{"compound": "K3InSb2", "space_group": "Ibam", "system": "temperature: 300", "method": "Boltzmann equation in the hybrid HSE06", "average κL at room temperature (HSE06, BTE) [W/m-K]": 0.51, "LTC in the most thermally resistive direction at room temperature from the phonon Boltzmann equation at the HSE06 level [W/m-K]": 0.42, "anisotropy factor κ_lat(max)/κ_lat(min) at room temperature from the BTE with the HSE06 hybrid functional": 1.35, "HSE06-BTE average phonon linewidth normalized by frequency at room temperature [%]": 5.64, "proportion of lattice thermal conductivity due to interband phonon tunnelling at room temperature (Boltzmann transport, HSE06) [%]": 25.66}
{"compound": "LaMgIO6", "space_group": "P312", "system": "temperature: 300", "method": "Boltzmann equation in the hybrid HSE06", "average κL at room temperature (HSE06, BTE) [W/m-K]": 6.66, "LTC in the most thermally resistive direction at room temperature from the phonon Boltzmann equation at the HSE06 level [W/m-K]": 6.44, "anisotropy factor κ_lat(max)/κ_lat(min) at room temperature from the BTE with the HSE06 hybrid functional": 1.05, "HSE06-BTE average phonon linewidth normalized by frequency at room temperature [%]": 1.41, "proportion of lattice thermal conductivity due to interband phonon tunnelling at room temperature (Boltzmann transport, HSE06) [%]": 2.86}
{"compound": "ordered In0.2Al0.8N", "space_group": "Cmc21, No. 36", "system": "temperature: 300, grain: 20", "method": "Boltzmann equation in the hybrid HSE06", "average κL at room temperature (HSE06, BTE) [W/m-K]": 71.46, "LTC in the most thermally resistive direction at room temperature from the phonon Boltzmann equation at the HSE06 level [W/m-K]": 34.35, "anisotropy factor κ_lat(max)/κ_lat(min) at room temperature from the BTE with the HSE06 hybrid functional": 3.06, "HSE06-BTE average phonon linewidth normalized by frequency at room temperature [%]": 0.30, "proportion of lattice thermal conductivity due to interband phonon tunnelling at room temperature (Boltzmann transport, HSE06) [%]": 0.00, "isotropically averaged κph for 20 nm grains at room temperature at the HSE06 level [W/m-K]": 13.0}
{"compound": "CrRh3O6", "space_group": "R3, No. 146", "system": "temperature: 300", "method": "Boltzmann equation in the hybrid HSE06", "remark": "without scattering by spins", "average κL at room temperature (HSE06, BTE) [W/m-K]": 64.76, "LTC in the most thermally resistive direction at room temperature from the phonon Boltzmann equation at the HSE06 level [W/m-K]": 62.57, "anisotropy factor κ_lat(max)/κ_lat(min) at room temperature from the BTE with the HSE06 hybrid functional": 1.10}
{"compound": "CuSiF6", "space_group": "P-1, No. 2", "system": "temperature: 300", "method": "Boltzmann equation in the hybrid HSE06", "remark": "without scattering by spins", "average κL at room temperature (HSE06, BTE) [W/m-K]": 3.62, "κL along the lowest-κL direction (HSE06, 300 K) [W/m-K]": 2.22, "lattice thermal conductivity anisotropy κ_max/κ_min at room temperature (HSE06)": 2.2}
{"compound": "InSiAsO6", "space_group": "P312, No. 149", "system": "temperature: 300", "method": "Boltzmann equation in the hybrid HSE06", "average κL at room temperature (HSE06, BTE) [W/m-K]": 20.16, "LTC in the most thermally resistive direction at room temperature from the phonon Boltzmann equation at the HSE06 level [W/m-K]": 16.16, "anisotropy factor κ_lat(max)/κ_lat(min) at room temperature from the BTE with the HSE06 hybrid functional": 1.37, "HSE06-BTE average phonon linewidth normalized by frequency at room temperature [%]": 0.73, "proportion of lattice thermal conductivity due to interband phonon tunnelling at room temperature (Boltzmann transport, HSE06) [%]": 1.00}
{"compound": "TlBaLaSc2Se2S4", "space_group": "Cc, No. 9", "system": "temperature: 300", "method": "Boltzmann equation in the hybrid HSE06", "average κL at room temperature (HSE06, BTE) [W/m-K]": 0.57, "LTC in the most thermally resistive direction at room temperature from the phonon Boltzmann equation at the HSE06 level [W/m-K]": 0.43, "anisotropy factor κ_lat(max)/κ_lat(min) at room temperature from the BTE with the HSE06 hybrid functional": 1.80, "HSE06 average phonon linewidth-to-frequency ratio at room temperature [%]": 5.1, "HSE06 coherence fraction κC/(κP + κC) at room temperature [%]": 46}
{"compound": "Cu3GeTa2NbO11", "space_group": "C2/c, No. 15", "system": "temperature: 300", "method": "Boltzmann equation in the hybrid HSE06", "average κL at room temperature (HSE06, BTE) [W/m-K]": 2.25, "HSE06 average phonon linewidth-to-frequency ratio at room temperature [%]": 4.3, "HSE06 coherence fraction κC/(κP + κC) at room temperature [%]": 31}